DFT results

crystal  system  theory  remark  result
amorphous Ta2O5 surface with an OH density of 4.7 nm⁻²  reaction HfCp2Cl2 → Hf(C5H5)2Cl* + Cl* (HfCp2Cl2 = dichlorobis(cyclopentadienyl)hafnium), 1.27 nm² periodic slab model  HSE06-D3(BJ)//r²SCAN+rVV10  not checked against measurements; one patch of a glass that a learned potential made; the slab has a lower form  ΔE_r for forming the adsorbed products from the non-interacting reactants -1.56 eV
free-standing HfO2 slab (parent phase: antipolar orthorhombic Pbca, orientation: (100), cation layers: 6)  Miller indices referred to a 10.0 × 5.2 × 5.0 Å cell, clean surface  one-shot HSE06 on r²SCAN+rVV10 orbitals and geometries  not checked against measurements; the k-mesh can miss a band edge  mean electron affinity χ of the two faces, referenced to the bulk conduction band minimum 2.56 eV
Al–Cl scission step Al(C5H7O2)Cl* → Al(C5H7O2)* + Cl* (C5H7O2 = acetylacetonate) on Al/Co-terminated CoAl(110)  acac: acetylacetonate  rev-vdW-DF2  -  r(Al···Cl) of the scissile bond in the transition structure 2.63 Å; magnitude of the imaginary frequency at the transition state in the rigid-slab approximation 60 1/cm; Q_ads^TS (Bader, net) 0.41 e; zero-point vibrational energy correction to the forward reaction barrier 0.04 eV
SiH2I2 adsorbed on the α-cristobalite SiO2 (101) surface with 2.4 OSiMe3 nm⁻² and 2.4 OH nm⁻²  adsorbed without dissociation, 0.61/nm²  r²SCAN+rVV10  one of several forms of this termination  shortest nonbonded I···H distance between adsorbate I and surface H 2.98 Å; largest I-Si bond length change upon adsorption 0.009 Å; largest Si-H bond length change upon adsorption 0.002 Å